With rev-vdW-DF2, we obtain for TeAsI (#11) an electron effective mass of 0.20 m_e.
Calculations on ZnIn₃AsTe₄ (#1) (P1 configuration, 39% heteroatomic pairs) with HSE06 hybrid DFT yield a formation energy of -0.46 eV/atom.